{"compound": "BaAuBi", "space_group": "P63/mmc", "method": "PBE", "elastic constant C44 [GPa]": 18.06, "Poisson's ratio (Hill average)": 0.271, "longitudinal speed of sound in a polycrystal [km/s]": 2.753, "transverse speed of sound in a polycrystal [km/s]": 1.544, "elastic Debye temperature [K]": 158.0}
{"compound": "WSiC2", "space_group": "P6_3mc, hexagonal", "method": "PET-OMat-S (machine-learned potential)", "volume [Å³/atom]": 11.7}
{"compound": "rock salt AgCl", "method": "PBE", "computed band gap [eV]": 1.13, "experimental value": "band gap = 3.2 eV (indirect)"}
{"compound": "ordered Ta0.5Nb0.5C", "space_group": "Pmma, orthorhombic", "method": "PET-OMat-S (machine-learned potential)", "bulk modulus [GPa]": 286}
{"compound": "ordered CdTe0.25S0.25Se0.5", "space_group": "Cm, monoclinic", "system": "1/1 superlattice", "method": "PW91", "density of states within about 0.4 eV of the Fermi level [states/eV per atom]": 0.155}
{"compound": "TaTiSiGe", "space_group": "Pmm2, orthorhombic", "method": "AM05", "energy of formation [eV/atom]": -0.41}
{"compound": "WAs", "space_group": "P6_3mc, hexagonal", "method": "revPBE", "computed band gap [eV]": 0.00}
{"compound": "ordered In0.5Ga0.5Se", "system": "2D sheet, bilayer, 180° twist, Se on top of Se", "method": "PBE+D3(BJ)", "lattice constant a [Å]": 3.888, "mean distance to the nearest neighbour [Å]": 2.571, "height between the outermost atoms [Å]": 13.98, "spacing of the two layers' centres [Å]": 8.852}
{"compound": "CdCl2", "system": "2D sheet, parallel-stacked bilayer, Cl on top of Cd", "method": "r²SCAN", "computed smallest direct gap [eV]": 4.443}
{"compound": "ordered GaSe0.5S0.5", "system": "2D sheet, two monolayers stacked with a 180° twist, sulfur above selenium", "method": "PET-OMat-S+D3(BJ) (machine-learned potential)", "binding energy of the two layers [J/m²]": 0.186}
{"compound": "ordered Ga0.5Al0.5As0.75Sb0.25", "space_group": "C2, monoclinic", "method": "PET-MAD-S 1.6 (machine-learned potential)", "energy of formation [eV/atom]": -0.44}
{"compound": "double perovskite WMnBa2O6", "method": "PBE", "remark": "doubtful: the gap is so narrow that the bands may be crossed or inverted", "computed band gap [eV]": 0.14}
{"compound": "YCu2SiGe", "space_group": "I4mm", "method": "SevenNet-l3i5 (machine-learned potential)", "volume [Å³/atom]": 16.4}
{"compound": "Ni2Pt2GeSi3", "space_group": "Pm", "system": "1 + 1 superlattice", "method": "PBE", "density of states within about 0.4 eV of the Fermi level [states/eV per atom]": 0.342}
{"compound": "calcite-type ScBO3", "method": "LDA", "remark": "doubtful: it includes the strain energy of another functional's geometry", "energy of formation [eV/atom]": -3.34}
{"compound": "AuAgSrEuAs2", "space_group": "P3m1, trigonal", "system": "1/1 superlattice", "method": "PBEsol", "density [g/cm³]": 8.256, "mean distance to the nearest neighbour [Å]": 2.799, "lattice constant a [Å]": 4.452, "lattice constant c [Å]": 8.136, "mean distance from Ag to its 3 nearest neighbours [Å]": 2.570, "mean distance from Au to its 3 nearest neighbours [Å]": 2.571}
{"compound": "ordered Sr0.5Ba0.5Hf0.5Zr0.5O3", "space_group": "P4/mmm, tetragonal", "system": "2/2 superlattice", "method": "WC", "computed band gap [eV]": 3.21}
{"compound": "ordered Zr0.5Ti0.5", "space_group": "P-3m1, trigonal", "system": "4/4 superlattice", "method": "EAM (force field)", "volume [Å³/atom]": 20.6}
{"compound": "H2Cd2O2BrCl", "space_group": "P3m1", "system": "2 + 2 superlattice", "method": "PBE", "computed band gap [eV]": 1.70}
{"compound": "ordered In0.5Ga0.5Te", "system": "2D sheet, parallel-stacked bilayer, Te on top of Ga", "method": "PET-MAD-S 1.6+D3(BJ) (machine-learned potential)", "binding energy of the two layers [J/m²]": 0.266}
{"compound": "TiZnCSe", "space_group": "Pmm2, orthorhombic", "method": "PBE", "energy of formation [eV/atom]": -0.19}
{"compound": "Sn2PdNiCu2Ag2", "space_group": "Pm, monoclinic", "system": "2/2 superlattice", "method": "PBEsol", "volume [Å³/atom]": 15.3}
{"compound": "CoO2", "system": "sheet, two layers, parallel, O over a deeper O", "method": "LDA+U", "net moment [μB/atom]": 0.33}
{"compound": "delafossite AgScO2", "space_group": "R-3m, rhombohedral", "method": "r²SCAN", "remark": "doubtful", "hole mass (harmonic mean over directions) [m_e]": 0.720}
{"compound": "TlYAuAgO4", "space_group": "P3m1, trigonal", "system": "1/1 superlattice", "method": "HSE03", "computed band gap [eV]": 0.00}
{"compound": "Li2MgAg", "space_group": "P4/mmm", "system": "1 + 1 superlattice", "method": "SevenNet-0 (machine-learned potential)", "shear modulus (Hill average) [GPa]": 9.45, "Young's modulus (Hill average) [GPa]": 25.80, "Poisson's ratio (Hill average)": 0.365}
{"compound": "ordered Mo0.5W0.5STe", "space_group": "P3m1, trigonal", "system": "1/1 superlattice", "method": "PBE+D3(BJ)", "volume [Å³/atom]": 20.3}
{"compound": "MgSeO", "space_group": "R3m, rhombohedral", "method": "PBE", "density of states within about 0.4 eV of the Fermi level [states/eV per atom]": 0.721}
{"compound": "WTe2", "system": "2D sheet, two monolayers stacked with a 180° twist, tellurium above tungsten", "method": "LDA", "ionization energy [eV]": 4.19}
{"compound": "Al2AsSb", "space_group": "R3m", "method": "revTPSS", "volume [Å³/atom]": 26.1}
{"compound": "fcc Pt", "method": "revPBE", "density of states within about 0.4 eV of the Fermi level [states/eV per atom]": 1.567}
{"compound": "SnPbGe2P2As2", "space_group": "Cm", "system": "1 + 1 superlattice", "method": "PBEsol", "energy of formation [eV/atom]": 0.04}